We ran r²SCAN+rVV10 on a surface O atom (bonded to H and 2 Al, and to Ga of the adsorbate; donating 2 H bonds to O; 0.1 Å above the adsorbate-free surface's top heavy atom) beside intact adsorbed GaEt3 on hydroxylated α-Al₂O₃(0001) surface with 15.3 bridging OH groups per nm² (coverage 0.73 per nm²) and found that its O-H bond distance is 0.98 Å, its shortest O–Al bond is 1.88 Å, its maximum bond distance r_max(O–Al) is 2.09 Å, its O–Ga bond length to the adsorbate is 2.13 Å and its min. donated HB length (H···O) is 2.06 Å. We ran r²SCAN+rVV10 on a surface O atom (bonded to H and Si, and to La of the adsorbate; 0.1 Å above the adsorbate-free surface's top heavy atom) beside intact adsorbed La(iPrCp)3 on α-cristobalite SiO2(101) with 4.9 single silanols per nm² (coverage 0.61 per nm²) and found that its O-H bond distance is 0.97 Å, its O-Si bond distance is 1.65 Å and its O–La bond length to the adsorbate is 2.68 Å.